## Nb4InGaC2 (No. 187), neutral Nb self-interstitial, calculated in a cell of 32 atoms
HISS results
DOS near EF (about ±0.4 eV): 0.301 states/eV per atom

## Zr10Si7 (P-31m), Ga substituting for Si (6-fold site), 1 in 21
HSE06 results
DOS near EF (about ±0.4 eV): 0.468 states/eV per atom

## TiV2Cr (No. 123)
vdW-DF-cx results
DOS near EF (about ±0.4 eV): 1.431 states/eV per atom

## Y2MnPt3Si4 (P-4m2), Mg substituting for Mn, 1 in 4
HSE12s results
DOS near EF (about ±0.4 eV): 0.283 states/eV per atom
near-EF spin polarization: 0.95 %
total spin moment per cell: 12.37 Bohr magnetons
highest spin moment of any atom: 4.279 Bohr magnetons

## La8GeTe4S3 (No. 166), neutral vacancy on the La sublattice (next to 3 S and 3 Te), calculated in a cell of 32 atoms
r²SCAN+D3(BJ) results
DOS near EF (about ±0.4 eV): 0.426 states/eV per atom

## Au2Ag5Zn4 (No. 12), substitutional Ni on the Zn site (next to 7 Ag, 2 Au and 3 Zn), on 1 of 12 sublattice sites
r²SCAN results
DOS near EF (about ±0.4 eV): 0.281 states/eV per atom

## Ti3Ga5 (Pmmm), W substituting for Ti (next to 8 Ga and 4 Ti), 1 in 12
PBEsol results
DOS near EF (about ±0.4 eV): 0.472 states/eV per atom

## Mg7Sc (No. 139), neutral Mg antisite on the Sc site, calculated in a cell of 72 atoms
HSE06 results
DOS near EF (about ±0.4 eV): 0.438 states/eV per atom